According to r2SCAN+rVV10//rev-vdW-DF2, ScI3 on Al/Sc-terminated Al3Sc(111) with 8.6 preadsorbed CH3 per nm² (1.16 nm² cell) (remark: the same calculation in rev-vdW-DF2 missed its lab check on clean surfaces; it binds differently on the clean surface) has an adsorption energy penalty vs. the clean surface (positive = weaker binding) of 2.16 eV.

At the r2SCAN+rVV10//rev-vdW-DF2 level, MoOF4 on the (110) surface of molybdenum precovered with 10.7 fluorine atoms per nm² (1.12 nm² cell) (remark: the same calculation in rev-vdW-DF2 missed its lab check on clean surfaces; the layer rearranges into a higher form than its reference, and a lower one may exist; an adsorbed state may be short-lived; it may split as it lands; the layer has a lower arrangement that the search missed) shows an adsorption energy penalty vs. the clean surface (positive = weaker binding) of 1.20 eV.

At the r2SCAN+rVV10//rev-vdW-DF2 level, Ru(dmpd)2 adsorbed on Ru(10-15) precovered with 5.9 O per nm² (1.69 nm² cell, dmpd: 2,4-dimethylpentadienyl) (remark: the same calculation in rev-vdW-DF2 missed its lab check on clean surfaces; the layer rearranges into a higher form than its reference, and a lower one may exist; an adsorbed state may be short-lived; the search may have missed a lower arrangement of the layer; it binds differently on the clean surface) shows an adsorption energy penalty vs. the clean surface (positive = weaker binding) of 1.95 eV.

At the optB88-vdW//rev-vdW-DF2 level, WCl5 on the Si-terminated tetragonal WSi2(112) surface at an initial Cl coverage of 6.4 atoms/nm² (1.24 nm² cell) (remark: the same calculation in rev-vdW-DF2 missed its lab check on clean surfaces; the surface itself rearranges; the layer has a lower arrangement that the search missed; may include a further rebuilding of the surface; it binds differently on the clean surface) shows an adsorption energy penalty vs. the clean surface (positive = weaker binding) of 2.11 eV.

At the RPBE//rev-vdW-DF2 level, Si3H8 on the Si-terminated (111) surface of CoSi2 precovered with 5.4 Co/nm² (1.12 nm² cell) (remark: the same calculation in rev-vdW-DF2 missed its lab check on clean surfaces; a pose with a barely broken bond is lower; an adsorbed state may be short-lived; it may split as it lands; it binds differently on the clean surface) shows an adsorption energy penalty vs. the clean surface (positive = weaker binding) of -2.10 eV.

According to rev-vdW-DF2, Zn(C2H5)2 on iridium(111) with a Me-amd precoverage of 2.5 per nm² (1.61 nm² cell, Me-amd: N,N'-dimethylacetamidinate) (remark: this method missed its lab check on clean surfaces; an adsorbed state may be short-lived; it may split as it lands; the clean surface's cell may differ in width) has an adsorption energy penalty vs. the clean surface (positive = weaker binding) of 0.73 eV.

According to rev-vdW-DF2, NbBr5 on the Si-terminated (10-12) surface of NbSi2 precovered with 5.2 I/nm² (1.53 nm² cell) (remark: this method missed its lab check on clean surfaces; an adsorbed state may be short-lived; it may split as it lands; it binds differently on the clean surface) has an adsorption energy penalty vs. the clean surface (positive = weaker binding) of 2.01 eV.

At the rev-vdW-DF2 level, AlH(CH3)2 adsorbed on Al-terminated θ-CuAl2(001) precovered with 9.6 Cl per nm² (1.46 nm² cell) (remark: this method missed its lab check on clean surfaces; the surface itself rearranges; the layer rearranges into a higher form than its reference, and a lower one may exist; the layer has a lower arrangement that the search missed; may include a further rebuilding of the surface; it binds differently on the clean surface) shows an adsorption energy penalty vs. the clean surface (positive = weaker binding) of 0.33 eV.

According to r2SCAN+rVV10//rev-vdW-DF2, SiCl4 on Ni/Si-terminated NiSi(111) + 1.3 iPr-amd/nm² precoverage (1.54 nm² cell, iPr-amd: N,N'-diisopropylacetamidinate) (remark: the same calculation in rev-vdW-DF2 missed its lab check on clean surfaces; the clean surface's cell may differ in width) has an adsorption energy penalty vs. the clean surface (positive = weaker binding) of -0.04 eV.

According to r2SCAN+rVV10//rev-vdW-DF2, SiH3SiH2 on the Si-terminated (110) surface of Mo3Si precovered with 7.4 Br/nm² (1.35 nm² cell) (remark: the same calculation in rev-vdW-DF2 missed its lab check on clean surfaces; the layer rearranges into a higher form than its reference, and a lower one may exist; an adsorbed state may be short-lived; an adsorbate has partly split) has an adsorption energy penalty vs. the clean surface (positive = weaker binding) of 2.21 eV.

At the rev-vdW-DF2 level, SiH3CH3 adsorbed on Si-terminated MnP-type RhSi(011) (axes b < a < c) precovered with 4.4 PF3 per nm² (1.58 nm² cell) (remark: this method missed its lab check on clean surfaces; it binds differently on the clean surface) shows an adsorption energy penalty vs. the clean surface (positive = weaker binding) of 0.20 eV.

According to optB88-vdW//rev-vdW-DF2, NH3 adsorbed on the (211) surface of rhodium precovered with 1.7 hfac per nm² (1.78 nm² cell, hfac: hexafluoroacetylacetonate) (remark: the same calculation in rev-vdW-DF2 missed its lab check on clean surfaces; the layer has a lower arrangement that the search missed; the search may have missed a lower arrangement of the layer; the clean surface's cell may differ in width) has an adsorption energy penalty vs. the clean surface (positive = weaker binding) of -0.48 eV.